DFT results

[DFT (r2SCAN)] monoclinic Cu2 Fe1 Sc8 (110) (C2/m, monoclinic), 8.9 Å thick film: work function = 3.22 eV
[HSEsol] trigonal Hf2 S4 Se6 Sn3 (P3m1, trigonal): calculated widest gap near the Fermi level = 1.029 eV, calculated gap between filled and empty levels = 1.029 eV
[mTASK] tetragonal Cu1 Mg1 P1 (001) (P4/nmm, tetragonal), 6.1 Å thick film: electron affinity = 0.62 eV
[DFT (r2SCAN)] L12 Ni3Ge (311), 5.3 Å thick film: work function = 4.60 eV
[DFT (PBEsol)] rhombohedral Ga1 N5 Sc2 Y2 (R3m, rhombohedral), Pb-on-Sc substitution (site 2 of 2), sublattice concentration 1/6: substitution energy = 6.81 eV
[r2SCAN+rVV10] monoclinic Bi1 Ru1 Sb1 (010) (P2_1/c, monoclinic), 6.8 Å thick film: ionization energy = 4.64 eV
[DFT (PBEsol)] monoclinic C2 Ge3 Si7 (Cm, monoclinic), neutral Ge vacancy (next to 4 Si), pure-element reservoirs, 36-atom supercell: formation energy = 1.80 eV
[DFT (PBEsol)] tetragonal P3 Pd7 Sc1 Sr2 (I-4m2, tetragonal), Ba-on-Sr substitution, sublattice concentration 1/4: density of states within about 0.4 eV of the Fermi level = 0.420 states/eV per atom
[hybrid DFT (HSE06)] tetragonal Ca2 Ga7 Zn1 (P-4m2, tetragonal), neutral Zn on the Ga site (site 1 of 5), pure-element reservoirs, 30-atom supercell (remark: doubtful: it includes the strain energy of another functional's geometry): formation energy = 0.01 eV
[DFT (PBEsol)] Sr3Ni4Cu4 (I-42m), Au substituting for Cu, 1 in 12: density of states within about 0.4 eV of the Fermi level = 0.804 states/eV per atom
[r2SCAN+D3(BJ)-ATM] rhombohedral S4 Se3 Si1 Y8 (R-3m, rhombohedral), neutral interstitial Y, supercell of 32 atoms: density of states within about 0.4 eV of the Fermi level = 0.413 states/eV per atom
[DFT (r2SCAN)] hexagonal La1 Mg1 Sn1 (P6_3/mmc, hexagonal), Ag-on-Mg substitution, sublattice concentration 1/12: lattice constant a = 4.964 Å, lattice constant c = 7.819 Å, mean distance from the doped site to its 3 nearest neighbours = 2.862 Å, change in volume per atom = -0.226 %
[PET-OMAD-S (machine-learned potential)] YAgCu (I4mm): bulk modulus = 86 GPa
[SG4] tetragonal Al1 As4 In4 Sb1 (I-4m2, tetragonal), neutral interstitial As, pure-element reservoirs, 30-atom supercell (remark: doubtful: it includes the strain energy of another functional's geometry): formation energy = 1.91 eV
[hybrid DFT (HSE06)] Cu2HgIn2S5 (Cm), (010) surface, 3.9 Å film: calculated band gap = 1.85 eV
[DFT (r2SCAN)] tetragonal Ru1 Sn2 (I4/mcm, tetragonal): density of states within about 0.4 eV of the Fermi level = 0.633 states/eV per atom